Calculated properties

r2SCAN gives vacancy-compensated Tm-doped HfO₂ in the antipolar Pbca structure, 6.25% Tm on cation sites, 1.56% V_O on O sites (cell and ions relaxed to zero stress, single Hf₃₀Tm₂O₆₃ SQS cell) (remark: not checked against measurements) a shortest edge of the pseudocubic cell of 5.035 Å, a middle edge of the pseudocubic cell of 5.080 Å and a longest edge of the pseudocubic cell of 5.242 Å.
r2SCAN predicts that an O atom (bonded to 1 In and 2 Ga; to 2 In and 1 Ga without the defect; 1.83 Å from the defect) at interstitial H (charge -1; as a hydroxyl; nearest metals Ga at 2.4 Å, Zn at 2.6 Å, In at 2.8 Å, Ga at 3.0 Å and Ga at 3.1 Å) in amorphous multicomponent oxide with In, Ga and Zn cations in a mole ratio of 2:3:1 (remark: such values missed their lab check; a learned potential made the glass; metals trap two of the electrons, and in HSE06 such forms are almost never as stable as charge +1; includes a lasting rearrangement of the glass) has a quadrupole coupling C_Q of ¹⁷O of 3.22 MHz and a field-gradient asymmetry η of 0.28.
PBEsol on r2SCAN geometries predicts that interstitial manganese (Mnᵢ) diffusion in cubic ZrC (zirconium carbide) [Fm3̄m] has a magnetic moment of Mn (at the transition state) of 0 μB.
HISS + one-dimensional multiphonon theory with HSE06 coupling predicts that B on Si's site next to Ga on Si's site in diamond cubic Si [Fd-3m] (net spin 0 μB at charge 0 and 1 μB at charge -1) (remark: the spin is unsure; from an extrapolated curve; near or past the s-wave limit, so it only shows fast capture; such values missed their lab check badly, and real capture can be far faster) has a direct multiphonon capture cross-section at 300 K (hole capture at charge -1) of 9.2e-13 cm².
HSE06 gives a Si vacancy near the interface of SiO2 on relaxed Si0.5Ge0.5(001) (3.3 Å into the Si0.5Ge0.5 from interface 2, at a site bonded to 2 Ge + 2 Si) (remark: one site in one model) a net spin moment (charge state 0) of 0.00 μB and a shortest distance across the vacancy, Si-Ge (charge state 0) of 2.54 Å.
PBEsol on r2SCAN geometries gives a beryllium atom occupying a molybdenum lattice site (BeMo) in orthorhombic MoN (molybdenum mononitride) [Pnma] (remark: not checked against measurements; the perfect host can distort, which makes this less sure) a solution energy (against bulk Be and bulk Mo) of 0.49 eV.
r2SCAN gives an O atom (bonded to 2 In and 2 Zn; 2.77 Å from the defect) at interstitial H (charge +1; as a hydroxyl; nearest metals In at 2.5 Å, In at 2.6 Å, In at 2.7 Å, Ga at 2.7 Å and Zn at 3.0 Å) in amorphous In-Ga-Zn oxide (In:Ga:Zn = 5:1:6) (remark: such values missed their lab check; a learned potential made the glass; the sign means little, as η is near 1) a quadrupole coupling C_Q of ¹⁷O of 2.15 MHz and a field-gradient asymmetry η of 0.92.
RPBE gives a single Zr atom adsorbed at an A-type, square-microfaceted step of Pt(111) (remark: the same calculation in r2SCAN+rVV10 missed its lab check on barriers; the adatom is metastable, as it's lower once it enters or rearranges the surface) a hopping barrier on the upper terrace of 0.134 eV, a hopping barrier along the step's foot of 0.700 eV, a barrier for descending the step by a hop, from its upper edge of 0.905 eV, a Ehrlich-Schwoebel barrier by a hop (descent saddle less terrace saddle) of 0.812 eV, a barrier for descending the step by exchange, from its upper edge of 0.028 eV and a Ehrlich-Schwoebel barrier by exchange (descent saddle less terrace saddle) of -0.065 eV.
CCSD(T) with a fixed core hole on r2SCAN+rVV10 geometries predicts that a C atom (bonded to 3 F and C) of gaseous trifluoroacetic acid (CF3COOH) (isolated molecule) has a core-level C 1s binding-energy shift (relative to C bonded to 4 H in gaseous CH4) of 8.44 eV.
PW6B95-D3(BJ)//ωB97X-D3(BJ) gives the reactant complex of the gas-phase abstraction Cu(dmap)2 + CH3 → Cu(CH3N(CH3)CH2C(CH3)O)(dmap) + CH4 (singlet; dmap: 1-dimethylamino-2-propoxide) (remark: not checked against measurements) an enthalpy at 298 K relative to the separated reactants of -48.6 kJ/mol.
HSE06 predicts that interstitial C near the interface of nitrided SiO2 on 4H-SiC(11-20) (0.9 Å into the 4H-SiC from interface 2, bonded to 1 C + 2 Si at charge +2, bonded to 4 Si at charge -2) (remark: one site in one model; a metastable level; the defect moves or rebonds away from this site; not converged with the cell's size; this method missed its lab check) has a transition level above valence band of 4H-SiC (0/-1) of 2.52 eV, a transition level below conduction band of 4H-SiC (0/-1) of 0.62 eV, a transition level above valence band of amorphous SiO2 (0/-1) of 5.11 eV, a transition level below conduction band of amorphous SiO2 (0/-1) of 2.36 eV, a transition level above valence band of 4H-SiC (-1/-2) of 1.96 eV and a transition level below conduction band of 4H-SiC (-1/-2) of 1.18 eV.
RPBE on r2SCAN geometries predicts that Re_Cu in a-Cu₅₀Zr₅₀ (mean value over the sites sampled) (remark: the same calculation in r2SCAN missed its lab check; a learned potential made the glass; some hops end in hardly any well; only 1 site gave a value; sites were chosen for an easy hop of the host's atom) has an activation energy of the vacancy hop relative to Cu's own (barrier difference less binding) of -0.05 eV.
B3LYP-D4/C-PCM gives Zr–O bond scission in Zr(OH)F₂-OZr(OH)₃, a molecular model of ZrO₂, via acidic hydrolysis with H₃O⁺ in water (explicit solvation by 3 extra waters, 1 molar etchant, hydrolytic mechanism) (remark: this method missed its lab check; the metal has fewer neighbors than in many solids, so may react far more easily than its film; the metal may hold too few waters; ωB97M-V's barriers on metals are below measured ones; forms with a further bridge, which can be much lower, were left out) a Gibbs energy rise at 25 °C (between the two points that set ωB97M-V's barrier) of 55.2 kJ/mol.
B3LYP-D4/C-PCM predicts that the second transition state in the aqueous cleavage of the Ga-O bond of Ga(OH)2(H2O)-OGa(OH)2(H2O) (a cluster model of Ga2O3) by HO2⁻ (keeping its O-O bond) (3 further explicit waters, etchant at 1 mol/L, a path on which the metal first binds the new group; at this point: Ga-O breaks) has a Ga-O distance (bond to the leaving group) of 2.701 Å and a magnitude of the imaginary frequency of 81 cm-1.
r2SCAN+rVV10 gives a gain peak (mostly the N-H stretch of NH bonded to two Si) in the infrared difference spectrum (after less before, reacting groups only, field normal to the surface, 20 cm-1 line width) of the step N-H* + HfCl4 → N-HfCl3* + HCl on (101̄0) surface of β-Si₃N₄ bearing 4.5 NH₂ and 4.5 NH per square nanometer (cell covering 1.3 square nanometres) (remark: not checked against measurements; the product may have lower forms) an infrared intensity gained (per cell, as that of one line of the same height) of 7.3 km/mol.
harmonic transition-state theory on r2SCAN+rVV10//rev-vdW-DF2 gives the loss of one H atom from adsorbed N₂H₄ to the Ir(111) surface, leaving NH₂NH* and H*, at a CH₂CHCH₂ precoverage of 2.9 per nm² (1.03 nm² of surface per periodic cell) (remark: the same calculation in rev-vdW-DF2 missed its lab check on clean surfaces' barriers; any barrier to entering the layer is left out) a log10 of the reaction probability per collision from the gas (300 °C, if the layer doesn't block it) of 0.0.
optB86b-vdW on r2SCAN geometries gives Pd migration by the vacancy mechanism in RuTi [Pm-3m] (on Ru's site, paired with a vacancy of Ru) (remark: the same calculation in r2SCAN missed its lab check; an upper bound) an activation energy of diffusion at a fixed vacancy concentration of 3.79 eV.
ωB97M-V//ωB97X-D3(BJ) gives the pre-reactive complex for the protonolysis reaction Ti(NH₂)F₃ + NH₃ → Ti(NH₂)₂F₂ + HF in the gas phase (multiplicity: singlet) (remark: not checked against measurements) an enthalpy at 298 K relative to the separated reactants of -63.7 kJ/mol.
r2SCAN gives an O atom (bonded to 2 Ga and 1 Zn; 3.28 Å from the defect) at an O vacancy (charge 0; the missing O was bonded to 3 Ga; nearest metals Ga at 1.4 Å, Ga at 1.6 Å, Ga at 2.6 Å, Ga at 3.3 Å and Ga at 3.3 Å) in amorphous ternary oxide containing gallium and zinc in a mole ratio of 5 to 1 (remark: such values missed their lab check; a learned potential made the glass; includes a lasting rearrangement of the glass) a quadrupole coupling C_Q of ¹⁷O of 5.30 MHz and a field-gradient asymmetry η of 0.70.
binary-encounter-Bethe (BEB) theory on G0W0 levels//ωB97X-D3(BJ) predicts that gaseous SiMe3(NMe2) (name: (dimethylamino)trimethylsilane (DMATMS)) (remark: not checked against measurements) has an electron-impact ionization rate coefficient (Maxwellian electrons, kT = 2 eV) of 5.5e-16 m³/s, an electron-impact ionization rate coefficient (Maxwellian electrons, kT = 3 eV) of 4.3e-15 m³/s, an electron-impact ionization rate coefficient (Maxwellian electrons, kT = 5 eV) of 2.9e-14 m³/s and an electron-impact ionization rate coefficient (Maxwellian electrons, kT = 10 eV) of 1.5e-13 m³/s.
HSE06-D3(BJ)//r2SCAN+rVV10 gives the reaction Sc* + NMe3(g) → Sc(NMe3)* at a top Sc atom (originally bonded to 5 F) on ScF₃(100) (5-fold-coordinated site) (simulation cell with a 1.62 nm² cross-section parallel to the surface) (remark: not checked against measurements; includes a rearrangement of the surface) a reaction energy of the ligand's uptake of -1.70 eV.
PBEsol predicts that S on the Cu site at the CSL interface between Al-terminated θ-CuAl₂(001) and Ta-terminated TaN(0001) in the WC structure (1.08 nm² of interface per solute atom, surface cell ratio 3:15, relative rotation 15°, residual TaN strain 0.1% / -3.7%) (remark: the same calculation in r2SCAN missed its lab check; an idealized interface, with no sites tried inside the TaN; the fracture surfaces are metastable; may depend strongly on the coverage; the conductor would break within itself first) has a Rice-Wang change in the work of separation per solute atom (negative if embrittling) (solute on the CuAl2 fracture surface) of -1.86 eV.
B3LYP-D4/C-PCM predicts that the intermediate in the aqueous cleavage of the Si-O bond of Si(OH)2-O in the ring Si(OH)2O(SiH2O) (a cluster model of strained SiO2) by H2PO4⁻ (3 further explicit waters, etchant at 1 mol/L, associative path; at this point: adduct) has a Si-O distance (bond to the leaving group) of 1.870 Å.
r2SCAN+rVV10 gives a dangling bond on oxygen bridging two hafnium atoms, with hydrogen introduced, near the interface of an amorphous HfO₂ film on a single layer of MoS₂ (within non-crystalline HfO₂, 1.5 Å from interface no. 2) (remark: one site in one model; a lower structure may be missing; not checked against measurements) a binding energy (positive if bound) relative to interstitial H 5.4 Å into the amorphous HfO2 (Fermi level at the VBM of monolayer MoS2) of 0.42 eV, a binding energy (positive if bound) relative to interstitial H 5.4 Å into the amorphous HfO2 (Fermi level at mid-gap of monolayer MoS2) of 0.63 eV and a binding energy (positive if bound) relative to interstitial H 5.4 Å into the amorphous HfO2 (Fermi level at the CBM of monolayer MoS2) of 0.63 eV.
harmonic transition-state theory on optB88-vdW//rev-vdW-DF2 gives the reaction AlH2(Cp)* → AlH2* + (Cp)* on Al-terminated NiAl(100) (remark: the same calculation in rev-vdW-DF2 missed its lab check on barriers; the barrier may be far too high, as the top wasn't joined to the reactant; no saddle, as the path falls straight to the products) a log10 of the backward rate constant in s⁻¹ (300 °C, per site at unit coverages) of 4.4 and a log10 of the reaction probability per collision from the gas (300 °C) of 0.0.
r2SCAN ΔSCF on r2SCAN+rVV10 geometries gives a C atom (bonded to O and Mo, and to O and 2 Cu of the surface) of intact adsorbed Mo(CO)6 on Cu₂O(111) (clean surface) (coverage = 0.81/nm2) (remark: its lab check passed, but had no case like this; another termination may be more stable; the surface is metastable, as it has a lower form; partly dissociated, with a bond stretched by over 18%; includes a rearrangement of the slab; a bond of the surface opens; less sure, as electrons probably drifted into a level that the hole pulls down) a core-level C 1s binding energy (from the vacuum level of the adsorbate-free surface, calibrated to one measured line) of 292.24 eV.
HSE06 predicts that an N vacancy with added H and F near the interface of Al2O3 on GaN(0001) (Ga-face GaN(0001)/Al₂O₃, interface no. 1, 1.5 Å on the GaN side) (remark: one site in one model) has a net spin moment (charge state -1) of 0.00 μB.
r2SCAN+rVV10 on rev-vdW-DF2 geometries gives an ordered monolayer of the thiol C11H25NS (R-SH → RS* + H*, R = 11-aminoundecyl, H* on a surface anion) on adsorbate-free monoclinic ZrO₂(1̄11) surface (areal density 4.51 nm⁻², 2-molecule supercell) (remark: this kind of calculation missed its lab check; such changes were mostly too negative; protons moved, so the layer isn't quite the equation's product) a change in work function on coating (the step in the vacuum level, with no band bending) of -0.27 eV.
r2SCAN+rVV10//rev-vdW-DF2 gives the reaction Mo(HCl)(NH)* → Mo(NH)* + HCl* on Mo/N-terminated β-Mo2N(001) (remark: this method puts whole depositions too far uphill; the program warned about an electronic state) a reaction energy (each species adsorbed separately) of 0.21 eV.
r2SCAN predicts that an excess fluorine atom in a-Al₆₀Ti₄₀ (single cell, lowest-energy site, Ti neighbors at 2.05, 2.05, 2.11 and 2.14 Å) (remark: a learned potential made the glass) has a Bader charge of F of -0.88 e, a rough partial volume of F of 8.7 Å³, a change in the cell's magnetic moment on adding F of 0.37 μB and a largest displacement of a host atom (one of Al) of 0.51 Å.
PBEsol ΔSCF on r2SCAN+rVV10 geometries gives an F atom (in F5W; bonded to W; one of 3 alike) of reacted WF6 (split into F5W (on Al and O) and F (on Al)) on bare a-Al₂O₃ surface (coverage = 0.90/nm2) (remark: not checked against measurements; one small patch, and a learned potential made the glass; other products may be lower; less sure, as electrons probably drifted into a level that the hole pulls down) a core-level F 1s binding-energy shift (relative to F bonded to W in gaseous WF6) of -1.44 eV.
rev-vdW-DF2 predicts that SiH₂Cl on acac-precovered (3.4 nm⁻²) Si-terminated CoSi₂(111) (1.49 nm² cell, acac: acetylacetonate) (remark: the surface itself rearranges; the layer rearranges into a higher form than its reference, and a lower one may exist; the layer has a lower arrangement that the search missed) has a shortest bond from adsorbate Si to surface Si of 2.33 Å, a Si-H bond length within the adsorbate of 1.49 Å and a Si-Cl bond length within the adsorbate of 2.14 Å.